DFT results

- AlSiCN (P3m1, trigonal), (11-20) facet, film 6.2 angstroms in thickness: WC ionisation energy 5.20 eV
- Bi2SSe2 (R3m, rhombohedral), 2D sheet, N = 3 layers: TASK (remark: doubtful) ionisation energy 6.57 eV